DFT (r2SCAN) gives La₂Y₃In [Cmmm, orthorhombic] a compression modulus of 36 GPa.
r2SCAN+rVV10 gives KThSb₂Se₆ [P2₁/c, monoclinic] a convex hull distance ΔE_hull of 0.0 meV atom⁻¹, an energy of cohesion of 3.96 eV atom⁻¹, a mass density of 5.98 g/cm3 and a formation energy E_f calculated with spin–orbit coupling (SOC) of -1.051 eV atom⁻¹.
r2SCAN+U gives K₃Cu₂MgF₉ [Pmmm, orthorhombic] an average QTAIM atomic volume of K of 17.2 Å^3, an average QTAIM atomic volume of Cu of 8.5 Å^3, an average QTAIM atomic volume of Mg of 4.4 Å^3 and an average QTAIM atomic volume of F of 13.4 Å^3.
hybrid DFT (HSE06) gives Ti₂VO₅ [C2/c, monoclinic] a magnitude of the largest V magnetic moment within atomic spheres of 2.05 Bohr magnetons.
hybrid DFT (HSE06) predicts that brookite TiO₂ has a theoretical energy band gap of 3.87 eV. As measured, it has a band gap of 3.0 eV (brookite).
r2SCAN+U predicts that BaEu2Mn2O7 [Cmcm] has a minimum Mn–O interatomic distance of 1.96 Å, a minimum Eu–O interatomic distance of 2.29 Å and a minimum Ba–O interatomic distance of 2.70 Å.
r2SCAN+U+rVV10 predicts that Fe2RhBr8 [Cm] has a Fe 3d PDOS per atom integrated over occupied states of 6.1, a normalized first moment of the occupied Fe 3d projected density of states about the VBM of -4.84 eV, a Rh 4d PDOS per atom integrated over occupied states of 7.8, a normalized first moment of the occupied Rh 4d projected density of states about the VBM of -2.23 eV, a Br 4p PDOS per atom integrated over occupied states of 5.4 and a normalized first moment of the occupied Br 4p projected density of states about the VBM of -2.40 eV.
hybrid DFT (HSE06) predicts that C₂₈H₃₄CdN₆O₁₀ [P1̄, triclinic] has a theoretical E_g^dir of 4.47 eV and a theoretical band gap with SOC of 4.46 eV.